Computed values

With r2SCAN+rVV10, we obtain for a (211) slab of TiNbTc2 (Fm-3m, cubic) a work function of 4.0 eV.
Calculations on a (0001) slab of 1T-rhodium ditelluride with r2SCAN+rVV10 yield a work function of 5.2 eV.
With r2SCAN+rVV10, we obtain for the (310) surface of A15 Mo3Si (Pm-3n) a work function of 4.4 eV.
Calculations on a (001) slab of SrCa2Ag (Cmcm, orthorhombic) with DFT (r2SCAN) yield a work function of 2.7 eV.
Calculations on a (010) slab of Tb2NiRh2 (Cmce, orthorhombic) (no spin) with DFT (r2SCAN) yield a work function of 3.1 eV.
With DFT (r2SCAN), we obtain for a (100) slab of Th3Si2 (P4/mbm, tetragonal) a work function of 2.9 eV.
Calculations on a (105) slab of Pd3Pt2 (I4/mmm, tetragonal) with DFT (r2SCAN) yield a work function of 5.4 eV.
With DFT (r2SCAN), we obtain for a (011) slab of Ti5Ir (Cmmm, orthorhombic) a work function of 3.6 eV.
With r2SCAN+rVV10, we obtain for a (150) slab of CaBi2 (Cmcm, orthorhombic) a work function of 3.7 eV.
Calculations on the (210) surface of Nb3Ga2 (P4/mbm) with DFT (r2SCAN) yield a work function of 4.2 eV.
Calculations on the (210) surface of NbMo (Pm-3m) with DFT (r2SCAN) yield a work function of 4.0 eV.
With DFT (r2SCAN), we obtain for the (214) surface of Hf3TaRu4 (P4/mmm) a work function of 3.6 eV.
Calculations on a (113) slab of La3Ru8B6 (Fmmm, orthorhombic) with DFT (r2SCAN) yield a work function of 3.2 eV.
Calculations on the (001) surface of CaIrGe2 (Immm) with DFT (r2SCAN) yield a work function of 2.6 eV.
With DFT (r2SCAN), we obtain for a (01-12) slab of Mg2PtCu3 (R-3m, rhombohedral) a work function of 4.0 eV.
With DFT (r2SCAN), we obtain for the (100) surface of Ca2Eu2In2N (I41/amd) a work function of 3.0 eV.
With DFT (r2SCAN), we obtain for a (001) slab of HfPdGe (P21/m, monoclinic) a work function of 4.4 eV.
Calculations on the (103) surface of Ta3Tc (P4/mmm) with DFT (r2SCAN) yield a work function of 4.4 eV.
Calculations on the (11-1) surface of Y2Co3Si5 (C2/c) with DFT (r2SCAN) yield a work function of 4.0 eV.
Calculations on a (010) slab of MgPd2 (Pnma, orthorhombic) with DFT (r2SCAN) yield a work function of 4.2 eV.
Calculations on a (331) slab of rock-salt gadolinium monoxide with DFT (r2SCAN) yield a work function of 3.2 eV.
Calculations on a (10-10) slab of SrIn2P2 (P63/mmc, hexagonal) with DFT (r2SCAN) yield a work function of 3.2 eV.
With DFT (r2SCAN), we obtain for the (010) surface of Fe2Ir (Cmcm) a work function of 5.0 eV.
With DFT (r2SCAN), we obtain for a (001) slab of Tb2Ir2Hg (C2/c, monoclinic) a work function of 3.3 eV.